Computed values

compound & space group & method & result & experiment \\
\hline
GaNZr$_3$ & Cmcm & r²SCAN & mass per unit volume 6.92 g/cm^3; energy above the convex hull of competing phases -61 meV/atom; atomisation energy per atom 6.13 eV atom⁻¹; density of states at the Fermi energy 0.52 per eV per atom & - \\
Na$_2$Ti$_4$O$_9$ (sodium tetratitanate) & C2/m & r²SCAN & mass per unit volume 3.43 g/cm^3; energy above the convex hull of competing phases 28 meV/atom; atomisation energy per atom 6.16 eV atom⁻¹ & - \\
Ba$_3$Ga$_2$N$_4$ & Pnna & r²SCAN & mass per unit volume 6.16 g/cm^3; energy above the convex hull of competing phases -21 meV/atom; atomisation energy per atom 4.16 eV atom⁻¹ & density = 6.148 g/cm³ (orthorhombic, calculated from X-ray cell) \\
AuCd7Sb16 & I222 & r²SCAN+rVV10 & mass per unit volume 6.55 g/cm^3; energy above the convex hull of competing phases 65 meV/atom; atomisation energy per atom 2.38 eV atom⁻¹; density of states at the Fermi energy 0.41 per eV per atom & - \\
LiTiCoSi & F-43m & r²SCAN & mass per unit volume 5.08 g/cm^3; energy above the convex hull of competing phases -16 meV/atom; atomisation energy per atom 4.50 eV atom⁻¹ & - \\
CdHg$_2$S$_2$Se & Cmc2$_1$ & r²SCAN & mass per unit volume 6.76 g/cm^3; energy above the convex hull of competing phases 34 meV/atom; atomisation energy per atom 2.13 eV atom⁻¹ & - \\
Cr$_2$SiO$_4$ (chromium(II) orthosilicate) & Fddd & r²SCAN & mass per unit volume 4.27 g/cm^3; energy above the convex hull of competing phases 113 meV/atom; atomisation energy per atom 5.63 eV atom⁻¹ & - \\
AlGaSe$_4$Zn & I-4 & r²SCAN & mass per unit volume 4.69 g/cm^3; energy above the convex hull of competing phases 2 meV/atom; atomisation energy per atom 3.45 eV atom⁻¹ & - \\
Tc$_2$TlZr$_3$ & P4/mmm & r²SCAN & mass per unit volume 9.60 g/cm^3; energy above the convex hull of competing phases -13 meV/atom; atomisation energy per atom 5.64 eV atom⁻¹; density of states at the Fermi energy 0.56 per eV per atom & - \\
Ge$_3$P$_4$ & P-43m & r²SCAN & mass per unit volume 3.97 g/cm^3; energy above the convex hull of competing phases 46 meV/atom; atomisation energy per atom 3.57 eV atom⁻¹ & - \\
La$_4$OSn$_2$ & I4/mmm & r²SCAN+rVV10 & mass per unit volume 6.48 g/cm^3; energy above the convex hull of competing phases 40 meV/atom; atomisation energy per atom 5.32 eV atom⁻¹; density of states at the Fermi energy 0.49 per eV per atom & - \\
C$_2$GeHf$_4$ & Cmcm & r²SCAN+rVV10 & mass per unit volume 12.41 g/cm^3; energy above the convex hull of competing phases 45 meV/atom; atomisation energy per atom 7.53 eV atom⁻¹; density of states at the Fermi energy 0.33 per eV per atom & - \\
Hf$_2$N$_4$Ti$_3$ & P-3m1 & r²SCAN+rVV10 & mass per unit volume 9.02 g/cm^3; energy above the convex hull of competing phases 63 meV/atom; atomisation energy per atom 7.06 eV atom⁻¹; density of states at the Fermi energy 0.38 per eV per atom & - \\
Cr$_7$Mg$_{16}$N$_{24}$Te & Pm & r²SCAN & mass per unit volume 3.52 g/cm^3; energy above the convex hull of competing phases 75 meV/atom; atomisation energy per atom 4.29 eV atom⁻¹ & - \\
AlSc$_2$Si & Amm2 & r²SCAN+rVV10 & mass per unit volume 3.09 g/cm^3; energy above the convex hull of competing phases 59 meV/atom; atomisation energy per atom 4.91 eV atom⁻¹; density of states at the Fermi energy 0.58 per eV per atom & - \\
AgCuGaInTe$_4$ & I-4 & r²SCAN & mass per unit volume 5.90 g/cm^3; energy above the convex hull of competing phases 6 meV/atom; atomisation energy per atom 2.99 eV atom⁻¹ & - \\
MnFe3 & P4/mmm & r²SCAN & mass per unit volume 7.61 g/cm^3; energy above the convex hull of competing phases 79 meV/atom; atomisation energy per atom 4.23 eV atom⁻¹; density of states at the Fermi energy 0.74 per eV per atom & - \\
AuDyGe & P6$_3$mc & r²SCAN & mass per unit volume 11.55 g/cm^3; energy above the convex hull of competing phases -99 meV/atom; density of states at the Fermi energy 0.12 per eV per atom & - \\
YTh3 & C2/m & r²SCAN & mass per unit volume 10.12 g/cm^3; energy above the convex hull of competing phases 45 meV/atom; atomisation energy per atom 5.44 eV atom⁻¹; density of states at the Fermi energy 1.34 per eV per atom & - \\
BeCu$_7$ & Fm-3m & r²SCAN & mass per unit volume 8.50 g/cm^3; energy above the convex hull of competing phases 35 meV/atom; atomisation energy per atom 3.88 eV atom⁻¹; density of states at the Fermi energy 0.32 per eV per atom & - \\
Ag$_8$In & I4/mmm & r²SCAN & mass per unit volume 10.15 g/cm^3; energy above the convex hull of competing phases 7 meV/atom; atomisation energy per atom 2.84 eV atom⁻¹; density of states at the Fermi energy 0.26 per eV per atom & - \\
C$_3$Mo$_2$Zr$_2$ & R-3m & r²SCAN & mass per unit volume 7.66 g/cm^3; energy above the convex hull of competing phases 46 meV/atom; atomisation energy per atom 7.08 eV atom⁻¹; density of states at the Fermi energy 0.40 per eV per atom & - \\
CuPtPS2 & Cmc21 & r²SCAN+rVV10 & mass per unit volume 7.15 g/cm^3; energy above the convex hull of competing phases -54 meV/atom; atomisation energy per atom 4.53 eV atom⁻¹ & - \\
NaV3O8 & P21/m & r²SCAN & mass per unit volume 3.22 g/cm^3; energy above the convex hull of competing phases 21 meV/atom; atomisation energy per atom 5.63 eV atom⁻¹ & - \\
C$_2$TaTh & Pnma & r²SCAN & mass per unit volume 12.12 g/cm^3; energy above the convex hull of competing phases -46 meV/atom; atomisation energy per atom 7.88 eV atom⁻¹; density of states at the Fermi energy 0.31 per eV per atom & - \\
Ca$_2$Ir$_2$Si & C2/c & r²SCAN & mass per unit volume 8.11 g/cm^3; energy above the convex hull of competing phases -70 meV/atom; atomisation energy per atom 5.42 eV atom⁻¹; density of states at the Fermi energy 0.23 per eV per atom & - \\
HgInPSe & R3m & r²SCAN & mass per unit volume 6.45 g/cm^3; energy above the convex hull of competing phases 22 meV/atom; atomisation energy per atom 2.53 eV atom⁻¹ & - \\
MoSeS (molybdenum sulfide selenide) & P-3m1 & r²SCAN+D4 & mass per unit volume 5.89 g/cm^3; energy above the convex hull of competing phases 11 meV/atom & - \\
Ag$_2$PbTe$_3$ & Immm & r²SCAN+rVV10 & mass per unit volume 8.22 g/cm^3; energy above the convex hull of competing phases 82 meV/atom; atomisation energy per atom 2.95 eV atom⁻¹; density of states at the Fermi energy 0.52 per eV per atom & - \\
Ge$_2$O$_7$Sn$_2$ & C2 & r²SCAN & mass per unit volume 5.71 g/cm^3; energy above the convex hull of competing phases 103 meV/atom; atomisation energy per atom 4.77 eV atom⁻¹ & - \\
Li$_3$MgPt$_2$ & Pmm2 & r²SCAN+rVV10 & mass per unit volume 8.44 g/cm^3; energy above the convex hull of competing phases 38 meV/atom; atomisation energy per atom 3.69 eV atom⁻¹; density of states at the Fermi energy 0.28 per eV per atom & - \\
AgAlTe2 & I-42d & r²SCAN & mass per unit volume 5.27 g/cm^3; energy above the convex hull of competing phases -46 meV/atom; atomisation energy per atom 3.19 eV atom⁻¹ & - \\